Computed values

KLuCr2O8 (P-3m1, No. 164) | r2SCAN meta-GGA | electron effective mass for density of states calculations 4.3 m0 | effective conduction band density of states (300 K) 2.3e+20 cm⁻³ | energy separation between the two lowest conduction bands 0.00 eV | hole mass 4.8 m0 | density of states effective mass of holes 6.7 m0 | effective density of states at the valence band edge at 300 K 4.4e+20 cm⁻³
TaMn2Ni9 (P4/mmm, No. 123) | r2SCAN meta-GGA | DOS at the Fermi level (SOC included) 0.49 per eV per atom | SOC-corrected cohesive energy 4.83 eV per atom
CsCu2CoBr8 (P-1, No. 2) | r2SCAN+U+rVV10 | magnetic moment per atom 0.0 μ_B/atom
Au5Ga2Ge2 (C2/m) | r2SCAN meta-GGA | lightness in the CIE L*a*b* color space 88 | CIE a* -1 | CIE b* 4 | chroma (C*_ab) 4
LaPO4 (Cmcm, No. 63) | r2SCAN meta-GGA | Pugh ratio (K/G) 2.72 | longitudinal wave velocity 5.81 km/s | transverse sound velocity 2.89 km/s | average sound speed v_avg 3.24 km/s | T_Debye 400 K | κ_L,min 1.1 W/(m K)
Hf3NiAl2N (Fd-3m, No. 227) | r2SCAN meta-GGA | lightness in the CIE L*a*b* color space 75 | CIE a* -1 | CIE b* 4 | chroma (C*_ab) 4
CoCl2·H2O (Pna21, No. 33) | r2SCAN+U+rVV10 | number of 3d electrons per cobalt atom in filled states 7.2 | occupied Co 3d band center relative to the valence band maximum -2.72 eV | number of 2p electrons per oxygen atom in filled states 5.1 | occupied O 2p band center relative to the valence band maximum -4.75 eV | number of 1s electrons per hydrogen atom in filled states 0.3 | occupied H 1s band center relative to the valence band maximum -7.61 eV
TlGeVBr6 (P312, No. 149) | r2SCAN+U+rVV10 | average electron effective mass 3.10 m0